We ran r²SCAN on Na5Tm4Si4O16F (space group I-4) and found that its highest phonon frequency is 1046 cm-1, its highest longitudinal phonon frequency at gamma is 1042 cm-1, its mean phonon frequency is 393 cm-1, its Debye temperature of the mean phonon frequency is 754 K, its widest phonon gap is 289 cm-1 and its zero point energy is 73.1 meV/atom.

We ran r2SCAN+rVV10 on α-MoO3 (remark: without LO-TO splitting) and found that its top optical phonon is 1058 cm-1. Experimentally, it has a highest zone-centre phonon of 995 cm⁻¹ (α, orthorhombic, powder, Raman-active modes only, Raman scattering).

We ran r²SCAN on hauerite (MnS2) (space group Pa-3) and found that its mean phonon frequency (Mn) is 142 cm-1 and its mean phonon frequency (S) is 248 cm-1.

When InAl2Sb3 (space group Cc) is calculated with r²SCAN (remark: signs depend on the cell's orientation), the second-harmonic coefficient (d33) is 127 pm/V, the second-harmonic coefficient (d12) is 88.8 pm/V, the second-harmonic coefficient (d11) is -88.1 pm/V, the second-harmonic coefficient (d32) is -62.3 pm/V, the second-harmonic coefficient (d31) is -61.9 pm/V and the second-harmonic coefficient (d13) is 1.74 pm/V.

We ran r2SCAN+rVV10 on ordered Mg0.2Cd0.8S (space group R3m) and found that its isochoric specific heat at 298 K is 0.360 J/(g K).

When SrMgO2 (space group Pnma) (at T = 300 K) is calculated with r²SCAN, the median speed (heat carriers along the worst direction) is 2.2 km/s and the median lifetime (heat carriers along the worst direction) is 7.8 ps.

We ran r2SCAN and r2SCAN+rVV10 on BaCaCdSb2 (space group Cmc21) and found that its largest Pockels coefficient is 1.15 pm/V, its largest n3r is 39.2 pm/V and its largest n3r over the permittivity along the field is 2.36 pm/V.

We ran r²SCAN on SrBiO2I (space group Cmcm) and found that its rms displacement along one axis at 0 K (Sr) is 0.042 Å, its rms displacement along one axis at 0 K (Bi) is 0.032 Å, its rms displacement along one axis at 0 K (O) is 0.059 Å and its rms displacement along one axis at 0 K (I) is 0.046 Å.

We ran r2SCAN+SOC on hole-type charge carriers in half-Heusler ScPdBi (space group F-43m) (remark: The undoped crystal's own electrons and holes change the coefficient by 10 μV/K or more up to 10¹⁹ per cm³ at 300 K, up to 10²⁰ at 600 K and up to 10²⁰ at 900 K, and the second set's often at heavier doping and lower temperature too. Those values hang on the gap, and on giving electrons and holes the same relaxation time. HSE06 gives these bands a gap of 0.24 eV) and found that its Seebeck coefficient at 900 K (doping 1e+18 per cm³) is 8 μV/K, its Seebeck coefficient at 900 K (doping 1e+19 per cm³) is 22 μV/K, its Seebeck coefficient at 900 K (doping 1e+20 per cm³) is 115 μV/K and its Seebeck coefficient at 900 K (doping 1e+21 per cm³) is 78 μV/K.

When Ti2FeNiSb2 (space group R3m) is calculated with r²SCAN, the rms displacement at 298 K (Ti, c) is 0.066 Å, the rms displacement at 298 K (Ti, perpendicular to c) is 0.067 Å, the rms displacement at 298 K (Fe, c) is 0.062 Å, the rms displacement at 298 K (Fe, perpendicular to c) is 0.060 Å, the rms displacement at 298 K (Ni, c) is 0.065 Å and the rms displacement at 298 K (Ni, perpendicular to c) is 0.068 Å.

When mobile electrons in In3(BF4)F2 (space group Cmcm) is calculated with r2SCAN+SOC, the Seebeck coefficient at 600 K (doping 1e+18 per cm³) is -642 μV/K, the Seebeck coefficient at 600 K (doping 1e+19 per cm³) is -444 μV/K, the Seebeck coefficient at 600 K (doping 1e+20 per cm³) is -251 μV/K and the Seebeck coefficient at 600 K (doping 1e+21 per cm³) is -95 μV/K.

We ran r²SCAN on Bi4O7 (space group P-1) and found that its mean phonon frequency (Bi) is 115 cm-1 and its mean phonon frequency (O) is 349 cm-1.

We ran HSE06+SOC on hole-type charge carriers in majindeite (Mg2Mo3O8) (remark: The holes are so heavy that they may hop rather than move in bands, which the calculation assumes) and found that its Seebeck coefficient at 900 K (doping 1e+18 per cm³) is 874 μV/K, its Seebeck coefficient at 900 K (doping 1e+19 per cm³) is 676 μV/K, its Seebeck coefficient at 900 K (doping 1e+20 per cm³) is 477 μV/K and its Seebeck coefficient at 900 K (doping 1e+21 per cm³) is 276 μV/K.

When Ag6TaVS8 (space group P-4m2) is calculated with r2SCAN+SOC (remark: The undoped crystal's own electrons and holes change the coefficient by 10 μV/K or more up to 10¹⁸ per cm³ at 900 K, and the second set's often at heavier doping and lower temperature too. Those values hang on the gap, and on giving electrons and holes the same relaxation time. r2SCAN usually makes a gap too narrow. HSE06 gives these bands a gap of 1.84 eV), the undoped Seebeck coefficient with scattering by density of states (600 K) is 811 μV/K and the undoped Seebeck coefficient with scattering by density of states (900 K) is 570 μV/K.

We ran r²SCAN on BaSb2B2O7 (space group R32) and found that its rms displacement along one axis at 0 K (Ba) is 0.041 Å, its rms displacement along one axis at 0 K (Sb) is 0.035 Å, its rms displacement along one axis at 0 K (B) is 0.052 Å and its rms displacement along one axis at 0 K (O) is 0.061 Å.

When 6H-ZnS (space group P63mc) (at 300 K) is calculated with r²SCAN, the cubic forces at classical thermal displacements percent of harmonic is 21, the four phonon percent of heat carrying phonons scattering is 18 and the tunnelling percent of conductivity is 1.

We ran r2SCAN+rVV10 and r2SCAN on Cd2SeS (space group I-42d) and found that its electron Frohlich coupling is 0.445, its electron polaron binding is 14 meV, its electron polaron mass is 0.13 m_e, its hole Frohlich coupling is 1.10, its hole polaron binding is 34 meV and its mean longitudinal polar phonon is 31 meV.

We ran r²SCAN on Ru2O5 (space group C2/m) (at T = 600 K) and found that its lattice thermal conductivity is 14 W/(m K), its isotopically pure lattice thermal conductivity is 14 W/(m K), its lattice thermal conductivity in 100 nm grains is 8.7 W/(m K), its lattice thermal diffusivity is 4.6 mm²/s, its isochoric heat capacity is 3.04 MJ/(m³ K) and its heat capacity weighted anharmonic linewidth percent of frequency is 2.1.

When GaF3 (space group R-3c) is calculated with r²SCAN, the strongest Raman line is 237 cm-1, the strongest Raman line percent of area is 93, the strongest Raman line efficiency is 46 ×10⁻⁹ per cm per sr, the total Raman efficiency is 50 ×10⁻⁹ per cm per sr and the mean electronic permittivity is 2.23.

We ran r2SCAN+U on rutile-type FeF2 and found that its rms displacement along one axis at 0 K (Fe) is 0.043 Å and its rms displacement along one axis at 0 K (F) is 0.065 Å.

We ran r2SCAN+SOC on hole-type charge carriers in CuTaO3 (space group C2/m) (remark: The undoped crystal's own electrons and holes change the coefficient by 10 μV/K or more up to 10¹⁸ per cm³ at 900 K, and the second set's often at heavier doping and lower temperature too. Those values hang on the gap, and on giving electrons and holes the same relaxation time. r2SCAN usually makes a gap too narrow. HSE06 gives these bands a gap of 2.84 eV; The holes are so heavy that they may hop rather than move in bands, which the calculation assumes) and found that its Seebeck coefficient at 600 K (doping 1e+18 per cm³) is 839 μV/K, its Seebeck coefficient at 600 K (doping 1e+19 per cm³) is 641 μV/K, its Seebeck coefficient at 600 K (doping 1e+20 per cm³) is 442 μV/K and its Seebeck coefficient at 600 K (doping 1e+21 per cm³) is 242 μV/K.

When mobile electrons in AuAsSe (space group Pca21) is calculated with HSE06+SOC, the highest power factor over relaxation time (300 K) is 5.4 ×10¹⁰ W/(m K² s), the highest power factor over relaxation time (600 K) is 14 ×10¹⁰ W/(m K² s) and the highest power factor over relaxation time (900 K) is 29 ×10¹⁰ W/(m K² s).

When CuNiFe4O8 (space group C2/m) (at T = 600 K) is calculated with r2SCAN+U, the lattice thermal conductivity (a) is 8.2 W/(m K), the lattice thermal conductivity (b) is 10 W/(m K) and the lattice thermal conductivity (c) is 9.4 W/(m K).

When CsBa2Br5 (space group P21/c) (at T = 300 K) is calculated with r2SCAN+rVV10, the lattice thermal conductivity within one 100 nm grain (a) is 0.40 W/(m K), the lattice thermal conductivity within one 100 nm grain (b) is 0.46 W/(m K) and the lattice thermal conductivity within one 100 nm grain (c) is 0.40 W/(m K).